With r2SCAN+D3(BJ), we obtain for an atomically thin sheet of Sn₂Pb₂P₂IBr (remark: doubtful) an ionization potential of 5.2 eV.